Simulation summary

crystal, case, functional, shortest bond length from Fe to F [Å], longest bond length from Fe to F [Å], bond length from Fe to hydroxide [Å], shortest bond length from Fe to water [Å], longest bond length from Fe to water [Å]
[FeF2(OH)(H2O)3] in water, "distorted octahedral, sextet", B3LYP-D4/C-PCM with no outer waters, 1.878, 1.889, 1.885, 2.203, 2.225